We ran HSE06 on a SnGaBaH(112̄0) slab (P3m1) (4.5 Å thin film) and found that its CBM depth below vacuum is 3.1 eV.

We ran r²SCAN on an Al₂GaLa₂Ge(112̄0) slab (P6̄m2) (4.3 Å thin film) and found that its specific surface energy is 1.2 J m-2.

We ran r²SCAN on a neutral vacant B site (Va_B) in Ag₂SbBS₄ (Pmn2₁) (32-atom host supercell) and found that its mean radial displacement of the defect's first coordination shell (positive outward) is 0.178 Å and its largest displacement magnitude among host-lattice atoms is 0.618 Å.

When Al₂Ag₂Co (I4mm) is calculated with LDA, the DOS within ~0.4 eV of E_F is 0.538 states/eV per atom, the spin polarisation of the electronic states near the Fermi level is -6.89 % and the highest spin moment of any atom is 0.361 Bohr magnetons.

When an ordered InP₀.₈As₀.₂(112̄0) slab (R3̄m) (5.8 Å thin film) is calculated with HISS, the computed band gap E_g is 0.0 eV.

We ran HSE06 on AlVSc₂O₆ (R3) and found that its computed widest band gap in the vicinity of the Fermi level is 3.025 eV, its computed electronic gap between occupied and empty levels is 3.025 eV and its highest spin moment of any atom is 1.623 Bohr magnetons.

We ran r²SCAN on Ga on the Hg site (Ga_Hg) (site 1 of 2) in ordered HgGe₀.₅Si₀.₅As₂ (I4̄) (substituted fraction x = 1/8) and found that its computed electronic gap between occupied and empty levels is 0.000 eV.

When an Al₄Cu(101̄1) slab (R3̄m) (9.7 Å thin film) is calculated with SevenNet-0 (machine-learned potential), the specific surface energy is 0.7 J m-2.

When a neutral vacant Co site (Va_Co) (next to 4 Co, 2 Fe and 6 Ni) in Ni₃Co₃Fe₄ (Pm) (40-atom host supercell) is calculated with r2SCAN+rVV10 (remark: doubtful: the cells may differ in a second way, such as a distortion that only some of them made, so their differences needn't come from the stated change), the DOS within ~0.4 eV of E_F is 0.750 states/eV per atom, the spin polarisation of the electronic states near the Fermi level is -65.72 %, the net spin magnetic moment per cell is 73.64 Bohr magnetons and the highest spin moment of any atom is 3.031 Bohr magnetons.

We ran vdW-DF-C09 on Mo₂W₄Ta₃ (P3̄m1) and found that its volume per atom is 16 A^3/atom.

We ran HSE06 on a V₂Sc(110) slab (I4/mmm) (9.0 Å thin film) and found that its E_vac − E_F is 4.0 eV.

When Sn₂InPd₂Au (P3̄m1) is calculated with r²SCAN, the formation energy per atom is -0.3 eV/atom.

We ran r²SCAN on the (010) surface of Mg3Ag3Zn2 (Immm) (11.2 Å film) and found that its E_vac − E_F is 4.1 eV.

When ordered Hg₀.₂₅Zn₀.₇₅Te (Cm) is calculated with PBEsol+D3(BJ), the hole effective mass m_h* harmonically averaged over directions is 0.134 m_0.

When SnFe₃Hf₂ (P6₃/mmc) is calculated with r²SCAN, the DOS within ~0.4 eV of E_F is 0.572 states/eV per atom, the spin polarisation of the electronic states near the Fermi level is -7.66 % and the highest spin moment of any atom is 2.365 Bohr magnetons.

When Pd on the Ir site (Pd_Ir) in IrLa₂Ge₃ (P6/mmm) (substituted fraction x = 1/4) is calculated with HSE06, the substitutional energy is -0.6 eV.

When Ni5InSe (P4/mmm) is calculated with r²SCAN, the DOS within ~0.4 eV of E_F is 0.585 states/eV per atom.

We ran GGA-PBEsol on K3LaBr6 (R-3) (remark: doubtful) and found that its hole effective mass m_h* harmonically averaged over directions is 7.029 m_0.

When an Al₂NiPtTi₂(112̄0) slab (P6̄m2) (8.7 Å thin film) is calculated with LDA, the DOS within ~0.2 eV of E_F is 1.026 states/eV per atom.

We ran r²SCAN on Mn₂SrSi₂ (Fmmm) and found that its DOS within ~0.4 eV of E_F is 0.454 states/eV per atom, its spin polarisation of the electronic states near the Fermi level is -12.69 %, its Hill shear modulus is 56.37 GPa, its Young's modulus (Voigt–Reuss–Hill average) is 132.5 GPa, its highest spin moment of any atom is 3.933 Bohr magnetons and its Poisson's ratio (Voigt–Reuss–Hill average) is 0.175.

We ran r2SCAN+D3(BJ) on P on the S site (P_S) in Cu₂YSb₂S₂O₄ (I4/mmm) (substituted fraction x = 1/8) and found that its a is 3.734 Å, its lattice constant c is 23.40 Å, its mean distance between the dopant and its 4 nearest neighbours is 2.296 Å and its relative change in mean atomic volume is -0.304 %.

We ran HSE06 on a MoTa₇(100) slab (I4/mmm) (11.5 Å thin film) and found that its DOS within ~0.2 eV of E_F is 0.928 states/eV per atom.

When an AlNiYb(101̄0) slab (P6̄2m) (11.4 Å thin film) is calculated with HSE06 (remark: doubtful), the DOS within ~0.2 eV of E_F is 0.505 states/eV per atom.

We ran r²SCAN on a neutral vacant Ti site (Va_Ti) (site 2 of 2) in ordered Hf₀.₂₅Zr₀.₂₅Ti₀.₅Si₂ (Pm) (24-atom host supercell) and found that its DOS within ~0.4 eV of E_F is 0.279 states/eV per atom.

When Cu₂Pd₉Co (P4/mmm) is calculated with r²SCAN (remark: not the ground state; doubtful: the run may have ended in a false, metastable or unconverged electronic or spin state), the DOS within ~0.4 eV of E_F is 0.988 states/eV per atom, the spin polarisation of the electronic states near the Fermi level is -28.63 % and the highest spin moment of any atom is 2.316 Bohr magnetons.

When a freestanding sheet of PtSnTiS₆ (R3) (3-layer stack) is calculated with HSEsol (remark: doubtful: the cells may differ in a second way, such as a distortion that only some of them made, so their differences needn't come from the stated change), the computed smallest valence-to-conduction band gap at the same k-point is 1.788 eV.

When Au₁₈Mn₂Ta₃Hf (I4mm) is calculated with PET-OMat-S (machine-learned potential), the ω_max(Γ) of the simulation cell is 133.5 1/cm and the energy of mixing ΔE_mix (reference states: Hf₂MnAu₉ and Ta₂MnAu₉, both in space group P4/mmm) is -1.270 meV atom⁻¹.

When a Ni(110) slab (Fm3̄m) (6.1 Å thin film) is calculated with GGA-PBEsol, the mean nearest-neighbour distance is 2.367 Å, the height difference between the highest and lowest nuclei in the film is 4.710 Å and the minimum interatomic distance is 2.355 Å.

We ran DD-RSH-CAM on a neutral P vacancy (site 5 of 7) in Ga6Al2P7Sb (P1) (32-atom cell) (remark: doubtful: the run may have ended in a false, metastable or unconverged electronic or spin state) and found that its computed electronic gap between occupied and empty levels is 0.000 eV, its net spin magnetic moment per cell is 0.500 Bohr magnetons and its highest spin moment of any atom is 0.087 Bohr magnetons.

When vanadium on the Ta site in Mo₃WTa (I4mm) (11.1% V substitution) is calculated with GGA-PBEsol, the DOS within ~0.4 eV of E_F is 0.455 states/eV per atom.

When Al₄Ni₅CoTa₂ (I4/mmm) is calculated with GGA-PBEsol, the formation energy per atom is -0.5 eV/atom.

We ran HSE06 on an YLaO₃(0001) slab (R3̄) (10.2 Å thin film) and found that its ionization potential is 3.6 eV.